Calculated properties

CCSD(T) with measured sublimation enthalpies and rev-vdW-DF2's formation energy of the solid run on reaction Ti(N(CH3)2)2Cl2(g) + 3 SiH2I2(g) → TiSi2(s) + 2 CH3NCH2(g) + SiCl2(g) + H2(g) + 6 HI(g) finished: enthalpy change of the reaction at 298 K = 7.21 eV
r2SCAN+rVV10//rev-vdW-DF2 run on the reaction HCHO* → HCO* + H* on Ir(111) precovered with 2.9 CH2CHCH2 per nm², 1.03 nm² cell (remark: the same calculation in rev-vdW-DF2 missed its lab check on clean surfaces' barriers; the saddle is mainly another motion than the bond's breaking) finished: energy barrier for the surface reaction from the adsorbed initial state = 0.10 eV, reverse Ea relative to isolated adsorbed products = 0.84 eV
r2SCAN meta-GGA run on Pd2Si (space group P-62m), free-standing 1.68 nm thick (10-10) film, 21 atomic layers, both faces Pd-terminated and cut 0.34 Å above the next Si layer, 300 K, current along [0001], by projection on atomic spheres finished: G_layer/G_total (ballistic, layer 1 from the top, Pd) = 5.9 %, G_layer/G_total (ballistic, layer 2 from the top, Si) = 2.4 %, G_layer/G_total (ballistic, layer 3 from the top, Pd) = 4.9 %, relative contribution of atomic layer 4 from the top (palladium and silicon) to the ballistic conductance = 10.6 %, G_layer/G_total (ballistic, layer 5 from the top, Pd) = 4.3 %, G_layer/G_total (ballistic, layer 6 from the top, Si) = 1.8 %
rev-vdW-DF2//r2SCAN+rVV10 run on (101) surface of α-cristobalite SiO2 with 4.9 Q³ silanols per nm², reaction Sn-O-H* + TiCl4 → Sn-O-TiCl3* + HCl (next cycle's ligand exchange; following O-H* + SnCl4 → O-SnCl3* + HCl and then O-SnCl3* + H2O → O-SnCl2(OH)* + HCl and then O-SnCl2(OH)* + H2O → O-SnCl(OH)2* + HCl and then O-SnCl(OH)2* + H2O → O-Sn(OH)3* + HCl; the grafted Sn is bonded to one O and one OH of the surface), 1.63 nm² cell (remark: not checked against measurements; the starting surface has a lower form) finished: binding energy of the reactant to the surface (negative if bound) = -0.99 eV, reaction energy from separated reactants to separated products = -0.16 eV, overall reaction energy at the most favourable site found (isolated reactants → isolated products) = -0.35 eV, reaction energy from isolated reactants to adsorbed products (before desorption) = -0.60 eV, energy of desorption of the volatile reaction product = 0.43 eV